alpha-Al2O3 in R-3c, La on Al's site, charge +2, spin 1, about C1 symmetry, nucleus: Al with 5 O at 1.78 to 2.01 Å, 2.25 Å from the atom with the most spin, mean of 2 alike
functional: HSE06
remark: the isotropic part lacks core polarization
aluminum-27 A-tensor principal value closest to zero: -9.66 MHz
aluminum-27 A-tensor principal value ranked second by magnitude: -9.98 MHz
aluminum-27 A-tensor principal value with the largest magnitude: -10.4 MHz

AlN, interstitial H atom next to a N vacancy defect (H(i)–Vac(N)), charge +1, spin 1/2, about C1 symmetry, nucleus: Al with 1 H at 1.76 Å and 3 N at 1.84 to 1.88 Å, 3.37 Å from the atom with the most spin
functional: HSE06
remark: this charge is never the stable one; the isotropic part lacks core polarization
aluminum-27 A-tensor principal value closest to zero: 18.3 MHz
aluminum-27 A-tensor principal value ranked second by magnitude: 18.3 MHz
aluminum-27 A-tensor principal value with the largest magnitude: 25.8 MHz